cubic Ca₃Co₂Ge₃O₁₂ in No. 230 | r²SCAN+U | computed least direct gap: 1.83 eV | computed band gap with spin-orbit coupling: 1.80 eV
orthorhombic AgAsS in No. 62 | r²SCAN | computed least direct gap: 0.21 eV
hexagonal ordered YTe₀.₂₅Se₀.₇₅ in No. 194 | r²SCAN | energy of formation: -1.91 eV per atom
orthorhombic Mg₂GaPN₄ in No. 31 | r²SCAN | computed least direct gap: 3.13 eV
orthorhombic Mn₂FeSn in No. 44 | r²SCAN | shear modulus: 44 GPa | Young's modulus: 115 GPa
scheelite-type BaMoO₄ in No. 88 | r²SCAN, of the electrons alone, at long wavelengths | birefringence: 0.006 | refractive index: 1.838
rhombohedral ordered Ba₀.₂Sr₀.₈O in No. 166 | r²SCAN | computed least direct gap: 3.27 eV
trigonal ordered In₂Se₀.₅S₂.₅ in No. 156 | r²SCAN+rVV10 | energy of formation: -0.73 eV per atom
A15 V₃Ge in No. 223 | r²SCAN+rVV10 | density: 7.10 g/cm³ | energy above competing phases: -74 meV/atom | cohesive energy: 5.12 eV/atom | states at Fermi level: 1.31 per eV per atom
orthorhombic Pt₃Sn₂(130) surface in No. 63 | r²SCAN | surface energy: 1.06 J/m²
orthorhombic Rh₂CuZn₃(010) surface in No. 65 | r²SCAN+rVV10 | surface energy: 2.05 J/m²
tetragonal ZrTaN(001) surface in No. 129 | RPBE | adsorption energy of O by RPBE: -0.01 eV